## aqueous conversion of [Cu(C4H4O6)(H2O)2]⁻ (roughly seesaw, singlet, ligand bound by 2 alcohol OH, protonated at coordinated alcohol O ×2) to [Cu(C4H4O6)(H2O)2]⁻ (seesaw, singlet, ligand bound by 1 alcohol OH and 1 carboxyl O, protonated at alcohol O and coordinated alcohol O), ligand, in any protonation state: L-tartrate
PBE0-D3(BJ)/SMD//B3LYP-D4 with no outer waters results
remark: not checked against measurements
standard Gibbs free energy change at 25 °C: -3.4 kJ/mol

## SiHF(ads) → SiH(ads) + F(ads) on Si-terminated NbSi$_{2}$(10$\bar{1}$2)
r2SCAN+rVV10//rev-vdW-DF2 results
remark: not checked against measurements; the surface itself rearranges
reaction energy with each species adsorbed separately: -0.18 eV

## exit-channel complex of the gas-phase Pt(CH$_{3}$)$_{2}$(CO)$_{2}$ + BH$_{3}$ → PtH(CH$_{3}$)(CO)$_{2}$ + BH$_{2}$CH$_{3}$ ligand exchange, in the singlet electronic state
ωB97X-D3(BJ) results
r(Pt–C) of the scissile bond: 3.47 Å
Mayer bond order of the Pt–C bond broken in the reaction: 0.00
r(B–H) of the scissile bond: 1.31 Å
Mayer bond order of the B–H bond broken in the reaction: 0.62
r_Pt–H (bond formed during the reaction): 1.87 Å
Mayer bond order (MBO) of the Pt–H bond created during the reaction: 0.31

## beta-silicon nitride, $\mathrm{Ga_{Si}}$ center, q = -1, defect density 1×10²⁰ cm⁻³, without phonon-carrier scattering, orientational average
r2SCAN + T-matrix and Boltzmann transport results
remark: this method missed its lab check on dopants that give free carriers; the defect's scattering is probably a little low; this method makes the pure crystal's conductivity far too high
added lattice thermal resistivity Δ(1/κ$_{L}$) at room temperature: 5.8 m K/kW

## the reaction CHNH* → CH* + NH* on Mo(111)
harmonic transition-state theory on RPBE//rev-vdW-DF2 results
log10 of the rate constant of the forward reaction in s⁻¹ at 200 °C: 9.1
log10 of the rate constant of the forward reaction in s⁻¹ at 300 °C: 9.7
log10 of the rate constant of the forward reaction in s⁻¹ at 400 °C: 10.2
log₁₀(k_−1/s⁻¹), reverse step, per site with θ = 1 for each reacting adsorbate, T = 300 °C: 2.4

## cubic Au$_{4}$Al (P2$_{1}$3), r2SCAN-optimized geometry
r2SCAN + Boltzmann transport with a constant mean free path results
remark: not checked against measurements
orbital magnetoresistance with the field perpendicular to the current (three-axis average, field × mean free path = 100 T nm): 4.1 %
orbital magnetoresistance with the field perpendicular to the current (three-axis average, field × mean free path = 1000 T nm): 100 %
longitudinal orbital magnetoresistance Δρ/ρ at Bℓ = 100 T nm, averaged over three axes: 1.9 %
longitudinal orbital magnetoresistance Δρ/ρ at Bℓ = 1000 T nm, averaged over three axes: 28 %

## H2 adsorbed on bare Ti(0001), coverage 0.84 per nm², intact
r2SCAN+rVV10 results
remark: the slab's magnetism is unchecked; the slab's magnetism is probably much exaggerated; at best metastable, as a reacted form is lower in r2SCAN+rVV10; some Bader basins are ill defined
Bader charge on the adsorbate (net, positive for electron loss): -0.29 e

## F in an interstitial site at the commensurate RuAl(110)/TaN(0001) interface, TaN in the WC-type structure with Ta termination, 1.51 nm² of interface per solute atom, surface cell ratio 6:10, relative rotation 24.7°, residual TaN strain 1.6% / -0.5%
PBEsol results
remark: the same calculation in r2SCAN missed its lab check; an idealized interface, with no sites tried inside the TaN; the conductor would break within itself first
solute-induced change in the work of separation per solute atom in the Rice-Wang model, solute on the TaN side after fracture (negative = embrittling): -3.94 eV

## low-density non-crystalline InGaZnO$_{4}$ (mass density 5.53 g/cm³), In atom (bonded to 4 O; to 5 O without the defect; 3.31 Å from the defect) at an O vacancy holding one H (charge -1; as H on metal; the missing O was bonded to 2 In and 1 Zn; nearest metals Zn at 1.7 Å, In at 1.7 Å, In at 2.3 Å, Zn at 3.2 Å and In at 3.3 Å)
r2SCAN results
remark: such values missed their lab check, which had only other elements; a learned potential made the glass; metals trap two of the electrons, and in HSE06 such forms are almost never as stable as charge +1; the sign means little, as η is near 1
C_Q (e²qQ/h) of ¹¹⁵In: -236 MHz
electric field gradient asymmetry parameter: 0.90

## zb-GaN:Mg,Hf with Mg on 12.5% and Hf on 12.5% of cation sites, stress-free, Ga$_{36}$Mg$_{6}$Hf$_{6}$N$_{48}$ SQS supercell, one configuration
r2SCAN+rVV10 results
ECN(Ga): 4.0
average bond length l$_{av}$ of Ga: 1.955 Å
ECN(Hf): 4.0
average bond length l$_{av}$ of Hf: 2.036 Å
ECN(Mg): 4.0
average bond length l$_{av}$ of Mg: 2.055 Å

## a-La$_{2}$O$_{3}$/a-HfO$_{2}$ stack, O atom (bonded to 3 Hf at 1.96 to 2.11 Å; 5.3 Å into the amorphous HfO2 from the interface) in a stack
HSE06 ΔSCF results
remark: atoms' shifts narrowly missed their lab check; one small model of the interface; includes this model's interface dipole
O 1s BE shift (reference: mean peak position inside the amorphous La$_{2}$O$_{3}$ film): 1.72 eV

## electron-attachment-induced fragmentation of vapor-phase CuClBr into CuBr⁻ and neutral Cl
r2SCAN-D4//ωB97X-D3(BJ) results
remark: not checked against measurements; the double hybrid and the other functionals disagree
thermochemical threshold at 0 K: 1.64 eV

## aqueous-phase silicon–carbon bond oxidation of SiF$_{3}$-CH$_{3}$ (a model cluster for a low-dielectric-constant organosilicate) with H$_{2}$O$_{2}$ as the oxidant, stepwise oxidative pathway, 1 M etchant, 3 added explicit waters
ωB97M-V/C-PCM//B3LYP-D4 results
remark: this method missed its lab check; in ωB97M-V/SMD it lies below a neighboring minimum, so is no barrier from that side
G(TS1) − G(separated reactants) for Si–O bond formation with H transfer at 25 °C: 58.6 kJ/mol

## a-SiOCN (11 at.% H, Si$_{40}$O$_{40}$N$_{18}$C$_{10}$H$_{14}$ supercell), reaction Si-C + NH3 → Si-NH2 + H-C of one molecule with one Si-C bond, at one 1.98 Å bond picked for a low transition state and for a low product, with the attacked Si bonded to 2 O, 1 N and 1 C, and the leaving C to 2 H and 2 Si at angles of 97°, 109° and 140° to the bond
r2SCAN+rVV10 results
remark: the glass is a bond-switching model; other bonds change too
ΔZPE of the pre-reaction complex (vs. free molecule + bare glass): 0.16 eV

## AlH(CH$_{3}$)Cl* dissociation to AlHCl* + CH$_{3}$* on Al$_{3}$Ti(110)-Al
rev-vdW-DF2 results
remark: this method puts whole depositions too far uphill
reaction energy with each species adsorbed separately: 0.46 eV

## amorphous SiO$_{2}$ with 4.1 × 10¹⁴ Si-CH$_{3}$ groups/cm², etch step (*O)2Si(CH3)2 + HF(g) + H2O(g) → (*O)2SiF(CH3) + CH4(g) + H2O(g) (HF replacing CH3, with H2O as the proton's relay), Si site, starting coordination 2 O (1.64, 1.65 Å) + 2 C (1.84, 1.85 Å), rupture of the 1.85 Å bond, lateral cell area 1.45 nm²
RPBE//r2SCAN+rVV10 results
remark: not checked against measurements; one patch of a glass that a learned potential made; one site of one small amorphous model
energy of co-adsorption of both molecules prior to reaction (exothermic negative): -0.42 eV
ΔE on going from isolated reactants to isolated products at the preferred site among those tested: -2.58 eV

## Si–N bond cleavage by HF together with H$_{3}$O⁺ in the silicon nitride cluster model Si(OH)F$_{2}$-NHSiH$_{3}$ in aqueous solution, associative route in 1 M pre-associated etchant with 3 extra explicit solvent waters
ωB97M-V/C-PCM//B3LYP-D4 results
remark: this method missed its lab check; no saddle was found, so a constrained structure stands in for it
free energy of the third transition state (Si-N bond breaking) with respect to the isolated reactants at 25 °C: 3.6 kJ/mol

## amorphous In-Ga oxide (In:Ga = 1:2), O atom (bonded to 1 In and 3 Ga; 2.64 Å from the defect) at an O vacancy holding one H (charge -1; as H on metal; the missing O was bonded to 1 In and 3 Ga; nearest metals In at 2.0 Å, Ga at 2.1 Å, Ga at 2.2 Å, Ga at 2.4 Å and Ga at 3.2 Å)
r2SCAN results
remark: not checked against measurements; a learned potential made the glass; metals trap two of the electrons, and in HSE06 such forms are almost never as stable as charge +1; without the cell's charged background, about 0.2 eV higher per unit of positive charge; with the core hole its sign may differ
initial-state contribution to the O 1s binding energy shift from the average over O atoms in the defect-free film: -0.17 eV
defect-induced initial-state shift in the O 1s binding energy of the same atom: -0.09 eV

## trigonal Ti$_{3}$O (P$\bar{3}$1c), r2SCAN-optimized geometry
PBEsol + Boltzmann transport with a constant mean free path results
remark: the same calculation in r2SCAN missed its lab check; the mean Hall coefficient's sign depends on the scattering that is assumed; so anisotropic that a polycrystal's value can lie far from the mean
ordinary low-field Hall coefficient R$_{H}$ for B ∥ a at 295 K (negative for electrons): -3.09 ×10⁻¹⁰ m³/C
295 K low-field ordinary Hall coefficient (B along c, electrons negative, holes positive): 10.3 ×10⁻¹⁰ m³/C
295 K ordinary Hall coeff. (low field, avg. over directions, − for electrons, + for holes): 1.37 ×10⁻¹⁰ m³/C

## Br in place of one Si atom 0.6 Å below the Si-terminated hexagonal MoSi2(10-11) surface, Br moves off-site on relaxation
RPBE on rescaled rev-vdW-DF2 geometries results
remark: the same calculation in rev-vdW-DF2 missed its lab check on pure metals
substitutional formation energy E$_{f}$ (μ_Br from gaseous HBr minus 1/2 H$_{2}$, μ_Si from bulk solid Si): 0.06 eV
energy of segregation from the corresponding site 4.5 Å deep to this site (negative if favorable): -4.79 eV

## interstitial H in amorphous In-Ga-Zn oxide (In:Ga:Zn = 2:1:1)
HISS results
remark: a learned potential made the glass; the activation energy is too high, to judge by measurements
inter-sample standard deviation of the long-range activation barrier for migration from the deepest site, charge state +1: 0.22 eV

## hafnon (hafnium silicate), $\mathrm{F_{O}}$ center, charge +1, Cs symmetry, atom: the defect's F, with 1 Si and 2 Hf as neighbours
r2SCAN results
maximum eigenvalue of the atom's 3×3 on-site Hessian block (all other atoms frozen): 24.6 eV/Å²
intermediate principal value of the onsite force-constant tensor Φ$_{ii}$ (all other atoms clamped): 6.38 eV/Å²
on-site force constant along the softest direction (all other atoms fixed): 3.54 eV/Å²

## dissociative electron capture by gaseous RuOF$_{3}$ to give RuOF$_{2}$ + F⁻
B2GP-PLYP-D3(BJ)//ωB97X-D3(BJ) results
remark: not checked against measurements
thermochemical threshold at 0 K: -0.42 eV

## gas-phase reaction CH2C(OH)CHCO → CH2CCCO + H2O
r2SCAN+rVV10//PBE0-D3(BJ) results
remark: not checked against measurements
reaction enthalpy at 298 K: 128.5 kJ/mol

## gaseous Ru(allyl)I, name: (allyl)iodoruthenium
ωB97M-V//ωB97X-D3(BJ) results
remark: not checked against measurements; a ground state's spin is unsure
IE_ad: 7.83 eV

## ZB indium arsenide, $\mathrm{Fe_{i}}$ center
r2SCAN+rVV10 results
remark: a lower state may be missing
no. of unpaired electrons for defect charge +2: 4
no. of unpaired electrons for defect charge +1: 3
Fe site-projected magnetic moment inside the PAW augmentation sphere, defect charge +2: 3.24 μB
Fe site-projected magnetic moment inside the PAW augmentation sphere, defect charge +1: 2.85 μB

## aqueous cleavage of the Si-O bond of Si(OH)2-O in the ring Si(OH)2O(SiH2O)3 (a cluster model of SiO2) by water, associative route in pure H₂O, 3 explicit waters in addition to the reactants
ωB97M-V/SMD//B3LYP-D4 results
remark: this method missed its lab check
electronic complexation energy (reactant complex minus separated reactants): -43.1 kJ/mol
electronic energy change from the separated reactants to the first transition state (forming the Si-O bond): -5.5 kJ/mol
relative electronic energy of the first intermediate (adduct, separated reactants = 0): -7.4 kJ/mol
electronic energy of the second saddle point (2 H transferred) relative to the separated-reactant asymptote: 23.9 kJ/mol
ΔE$_{elec}$ of INT2 (adduct) vs. separated reactants: 17.8 kJ/mol
E$_{elec}$ of the Si–O cleavage/H-transfer transition state TS3 relative to the sum of the isolated reactant energies: 25.9 kJ/mol

## amorphous mixed oxide of indium, gallium and zinc in the atomic proportions 10:1:1, O atom (bonded to 4 In; 2.99 Å from the defect) (the higher in shift of 2 such) at interstitial H (charge -1; as H on metal; nearest metals In at 1.8 Å, In at 2.1 Å, Ga at 2.9 Å, In at 3.6 Å and In at 3.7 Å)
r2SCAN results
remark: not checked against measurements; a learned potential made the glass; usually not the lowest form at this charge; without the cell's charged background, about 0.2 eV higher per unit of positive charge; with the core hole its sign may differ
initial-state contribution to the O 1s binding energy shift from the average over O atoms in the defect-free film: 0.40 eV
defect-induced initial-state shift in the O 1s binding energy of the same atom: -0.11 eV

## gas-phase reaction ZnH(OtBu) → Zn + tBuOH
transition-state theory on r2SCAN-D4//PBE0-D3(BJ) results
remark: not checked against measurements
log10 of the first-order rate coefficient at the high-pressure limit, in s⁻¹, at 200 °C: -13.6
log10 of the first-order rate coefficient at the high-pressure limit, in s⁻¹, at 300 °C: -8.8
log10 of the first-order rate coefficient at the high-pressure limit, in s⁻¹, at 400 °C: -5.3

## GaAs (F-43m), Zn on Ga's site at the As core of the 90° Shockley partial, Burgers vector 1/6⟨112⟩, line along ⟨110⟩, glide plane (111), core structure: glide set, with the double-period reconstruction, one defect per 16.0 Å of line
HSE06 on r2SCAN geometries results
remark: the same calculation in r2SCAN missed its lab check in Si; includes the potential of a charged line, which depends on the cell
binding energy to the dislocation (positive = attractive) at a Fermi level 0.25 eV above the VBM: 0.59 eV
binding energy to the dislocation (positive = attractive) at a Fermi level 1.11 eV above the VBM: 0.59 eV

## Pca2_1 Hf$_{0.5}$Zr$_{0.5}$O$_{2}$ (101) slab in vacuum (8 cation layers), polar axis [001], Hf planes alternating with Zr planes, NH-for-O substitution at a coverage of 1 per 37 Å² on each surface
r2SCAN+rVV10 results
remark: not checked against measurements
ECoN in cation layer 1 (numbered from the positive face of the polarization): 5.1
ECoN in cation layer 2 (numbered from the positive face of the polarization): 6.6
ECoN in cation layer 3 (numbered from the positive face of the polarization): 6.6
ECoN in cation layer 4 (numbered from the positive face of the polarization): 6.6
ECoN in cation layer 5 (numbered from the positive face of the polarization): 6.5
ECoN in cation layer 6 (numbered from the positive face of the polarization): 6.4

## sinoite (disilicon dinitride oxide), $\mathrm{Fe_{Si}}$ center, most favourable atomic arrangement for each defect charge
r2SCAN results
remark: the supercell may bias an open shell's anisotropy; not checked against measurements
dΔE_f/dε for (001) in-plane biaxial strain (positive in tension), q = -2, ε$_{F}$ = 0 at the VBM: -246 meV/%
slope of defect formation energy vs. tensile strain, uniaxial stress along [100], charge -2, Fermi level at the valence band edge: -139 meV/%